TM run on RuPt (#166), (10-11) surface, 9.3 Å film finished: WF = 5.27 eV
HSE06+D3 run on SrO4Cl2 (Ccce), sheet, 2 layers finished: EA = 1.02 eV
GGA-PBEsol run on M-YTaO4 (#15), point defect Ba_Y, 1 in 4 finished: M_tot per cell = 0.999 Bohr magnetons, maximum local spin moment = 0.187 Bohr magnetons
LDA run on Ca2Ir3NiGe4 (C222), Sn substituting for Ge (site 1 of 3), 1 in 12 finished: N(E) within ~0.4 eV of EF = 0.561 states/eV per atom
HSE run on ZnO (F-43m), Ni substituting for Zn, 1 in 27 (remark: doubtful) finished: calculated maximum bandgap in the neighbourhood of the Fermi energy = 1.381 eV; vs expt.: undoped ZnO (zinc blende, F-43m): band gap 3.27 eV
GGA-PBEsol run on Sc4RhCo2Zn (#166) finished: N(E) within ~0.4 eV of EF = 0.584 states/eV per atom, maximum local spin moment = 0.000 Bohr magnetons
LDA run on PdAuIn (#166), (11-20) surface, 8.8 Å film (remark: doubtful: it includes the strain energy of another functional's geometry) finished: surface formation energy = 1.01 J/m²
HISS run on La2Pt3NiIn2 (#156) finished: calculated bandgap = 0.00 eV